amorphous In-Zn oxide (In:Zn = 1:5), O vacancy with one H 3.3 Å away (charge 0; as H on metal; the missing O was bonded to 4 Zn; the metals nearest to the vacant site are In at 1.8 Å, Zn at 2.0 Å, Zn at 2.1 Å, In at 2.5 Å and Zn at 3.4 Å)
functional: LAK on r²SCAN geometries
remark: not checked against measurements; a learned potential made the glass; it may ionize in a larger cell; this form is never the stable one in HSE06
rms EPR linewidth ΔB$_{rms}$ (whole pattern, In, Ga and H hyperfine structure): 105.7 mT
standard deviation of the full EPR spectrum due to In, Ga and H hyperfine splittings excluding the largest-contributing nucleus: 5.0 mT
participation ratio P of the spin distribution (~150-atom cell, whole cell = 1): 0.073

amorphous In-Ga-Zn oxide (In:Ga:Zn = 4:2:3), O vacancy holding one H (charge 0; as H on metal; the missing O was bonded to 2 In and 1 Zn; nearest metals Zn at 1.8 Å, In at 1.8 Å, In at 3.3 Å, Ga at 3.5 Å and In at 3.5 Å)
functional: LAK on r²SCAN geometries
remark: not checked against measurements; a learned potential made the glass; it may ionize in a larger cell; this form is never the stable one in HSE06
rms EPR linewidth ΔB$_{rms}$ (whole pattern, In, Ga and H hyperfine structure): 505.1 mT
standard deviation of the full EPR spectrum due to In, Ga and H hyperfine splittings excluding the largest-contributing nucleus: 16.9 mT
participation ratio P of the spin distribution (~170-atom cell, whole cell = 1): 0.037

amorphous In-Ga-Zn-O (In:Ga:Zn = 1:2:1), O vacancy with one H 3.7 Å away (charge 0; as H on metal; the missing O was bonded to 1 In and 2 Ga; the metals nearest to the vacant site are In at 1.7 Å, Ga at 1.8 Å, In at 2.7 Å, Ga at 2.8 Å and Ga at 3.2 Å)
functional: DFT (r2SCAN)
remark: not checked against measurements; a learned potential made the glass; it may ionize in a larger cell; this form is never the stable one in HSE06
rms EPR linewidth ΔB$_{rms}$ (whole pattern, In, Ga and H hyperfine structure): 226.6 mT
standard deviation of the full EPR spectrum due to In, Ga and H hyperfine splittings excluding the largest-contributing nucleus: 45.0 mT
participation ratio P of the spin distribution (~170-atom cell, whole cell = 1): 0.061

melt-quenched amorphous InGaZnO$_4$ (quench rate 270 K/ps), O vacancy holding one H (charge 0; as H on metal; the missing O was bonded to 1 In, 1 Ga and 2 Zn; nearest metals Ga at 1.8 Å, Zn at 1.9 Å, Zn at 2.2 Å, In at 2.4 Å and Zn at 3.4 Å)
functional: LAK on r²SCAN geometries
remark: not checked against measurements; a learned potential made the glass; it may ionize in a larger cell; this form is never the stable one in HSE06
rms EPR linewidth ΔB$_{rms}$ (whole pattern, In, Ga and H hyperfine structure): 147.5 mT
standard deviation of the full EPR spectrum due to In, Ga and H hyperfine splittings excluding the largest-contributing nucleus: 56.0 mT
participation ratio P of the spin distribution (~170-atom cell, whole cell = 1): 0.058

amorphous Ga-Zn oxide (Ga:Zn = 1:5), O vacancy with one H 2.4 Å away (charge 0; as H on metal; the missing O was bonded to 1 Ga and 3 Zn; the metals nearest to the vacant site are Ga at 1.7 Å, Zn at 2.1 Å, Zn at 2.1 Å, Zn at 2.5 Å and Ga at 3.2 Å)
functional: HSE06 on r²SCAN geometries
remark: not checked against measurements; a learned potential made the glass; this form is never the stable one in HSE06
rms EPR linewidth ΔB$_{rms}$ (whole pattern, In, Ga and H hyperfine structure): 89.1 mT
standard deviation of the full EPR spectrum due to In, Ga and H hyperfine splittings excluding the largest-contributing nucleus: 1.1 mT
participation ratio P of the spin distribution (~150-atom cell, whole cell = 1): 0.034

amorphous In-Ga-Zn-O (In:Ga:Zn = 5:1:3), O vacancy holding one H (charge 0; as H on metal; the missing O was bonded to 2 In and 2 Zn; nearest metals Zn at 2.0 Å, In at 2.1 Å, In at 2.1 Å, Zn at 3.2 Å and Zn at 3.5 Å)
functional: DFT (r2SCAN)
remark: not checked against measurements; a learned potential made the glass; it may ionize in a larger cell; this form is never the stable one in HSE06
rms EPR linewidth ΔB$_{rms}$ (whole pattern, In, Ga and H hyperfine structure): 354.2 mT
standard deviation of the full EPR spectrum due to In, Ga and H hyperfine splittings excluding the largest-contributing nucleus: 120.1 mT
participation ratio P of the spin distribution (~170-atom cell, whole cell = 1): 0.055

amorphous In-Ga-Zn-O (In:Ga:Zn = 3:2:1), O vacancy with one H 3.4 Å away (charge 0; as H on metal; the missing O was bonded to 2 In and 2 Ga; the metals nearest to the vacant site are Ga at 1.9 Å, In at 2.0 Å, Zn at 2.2 Å, Ga at 2.9 Å and Zn at 3.7 Å)
functional: LAK on r²SCAN geometries
remark: not checked against measurements; a learned potential made the glass; this form is never the stable one in HSE06
rms EPR linewidth ΔB$_{rms}$ (whole pattern, In, Ga and H hyperfine structure): 65.7 mT
standard deviation of the full EPR spectrum due to In, Ga and H hyperfine splittings excluding the largest-contributing nucleus: 32.5 mT
participation ratio P of the spin distribution (~170-atom cell, whole cell = 1): 0.042

amorphous indium zinc oxide with an atomic In:Zn ratio of 5:1, O vacancy holding one H (charge 0; with one electron trapped on metals)
functional: DFT (r2SCAN)
remark: not checked against measurements; a learned potential made the glass; such forms are almost never the stable ones; most sites may ionize in a larger cell; some sites ionize in HSE06; some sites have a separate and much higher structure than the next lower charge's
square root of the second central moment of the full In, Ga and H EPR hyperfine pattern (mean over 7 sites): 300.7 mT
second-moment width √M$_2$ of the whole EPR spectrum from In, Ga and H hyperfine couplings (lowest of 7 sites): 168.8 mT
rms width of the whole ESR spectrum from In, Ga and H hyperfine splittings (largest of 7 sites): 427.3 mT
1σ spread of ΔB$_{rms}$ for the full ESR pattern from In, Ga and H hyperfine splittings (7 sites): 97.8 mT

amorphous gallium zinc oxide with an atomic Ga:Zn ratio of 1:1, O vacancy holding one H (charge 0; as H on metal; the missing O was bonded to 2 Ga and 1 Zn; nearest metals Ga at 1.7 Å, Ga at 1.9 Å, Zn at 2.3 Å, Zn at 3.0 Å and Zn at 3.3 Å)
functional: LAK on r²SCAN geometries
remark: not checked against measurements; a learned potential made the glass; it may ionize in a larger cell; this form is never the stable one in HSE06
rms EPR linewidth ΔB$_{rms}$ (whole pattern, In, Ga and H hyperfine structure): 44.2 mT
standard deviation of the full EPR spectrum due to In, Ga and H hyperfine splittings excluding the largest-contributing nucleus: 26.6 mT
participation ratio P of the spin distribution (~160-atom cell, whole cell = 1): 0.056

amorphous In-Ga-Zn-O (In:Ga:Zn = 2:3:1), O vacancy (charge +1; the missing O was bonded to 1 In and 2 Ga; nearest metals In at 1.4 Å, Ga at 2.0 Å, Ga at 2.4 Å, In at 3.3 Å and Zn at 3.5 Å)
functional: LAK on r²SCAN geometries
remark: not checked against measurements; a learned potential made the glass; this form is never the stable one in HSE06
rms EPR linewidth ΔB$_{rms}$ (whole pattern, In, Ga and H hyperfine structure): 133.8 mT
standard deviation of the full EPR spectrum due to In, Ga and H hyperfine splittings excluding the largest-contributing nucleus: 55.4 mT
participation ratio P of the spin distribution (~170-atom cell, whole cell = 1): 0.046